First-principles data

The reaction Ru(acac)2(CO)2 → Ru(acac)2(CO)* + CO (Ru(acac)2(CO)2 = bis(acetylacetonato)dicarbonylruthenium) at a full inhibitor layer of bis(dimethylamino)dimethylsilane (bound by SiMe2(NMe2)2 + H* → SiC4H12N* + C2H7N; 2.1 per nm²) on amorphous SiO2 with 4.1 OH per nm² (1.45 nm² cell, gas at 10 Pa) was studied in transition-state theory on optB88-vdW//r²SCAN+rVV10 (remark: not checked against measurements; one patch of a glass that a learned potential made; the slab has a lower form; with estimated vibrations), where its log10 of the rate constant of the reaction from the adsorbed state in s⁻¹ (250 °C) equals -10.9.